asymmetric (1 0 1)/(4 3 -5) interface between Os2Al3-type Ru2Al3 grains misoriented by 44°
functional: r2SCAN
remark: not checked against measurements
GB energy: 1.71 J/m²

SiO2 on strain-relaxed Si0.75Ge0.25(001), Ge atom (bonded to 4 Si at 2.37 to 2.40 Å; 2.5 Å into the Si0.75Ge0.25 from the interface) in a stack
functional: HSE06 ΔSCF
remark: atoms' shifts narrowly missed their lab check; one small model of the interface; the alloy is an ordered stand-in
Ge 2p chemical shift from the average binding energy in the bulk-like region of the Si0.75Ge0.25: -0.14 eV